Computed values

Q: What does TM give for a Zn atom occupying a Ni lattice site in Al2NiW (Fm-3m) (1/8 substitution) (remark: doubtful: it includes the strain energy of another functional's geometry)?
A: The substitution energy is 0.9 eV.

Q: What does GGA-PBEsol give for a S atom occupying a Se lattice site in NiSeO4 (Cmcm) (1/6 substitution)?
A: The substitution energy is -3.1 eV.

Task: estimate the HSE result for a Tl atom occupying an Al lattice site in Al2NiSr (Cmcm) (1/16 substitution).
Answer: substitution energy 0.7 eV

Task: estimate the HSE result for a Mg atom occupying an In lattice site in Bi2InAu3 (C2/m) (1/6 substitution).
Answer: substitution energy -0.3 eV